Formula & Space group & Theory & Electron valley factor \\
\hline
orthorhombic BaSi2 & Pnma & PBEsol, with HSE06's band energies & 2.1 \\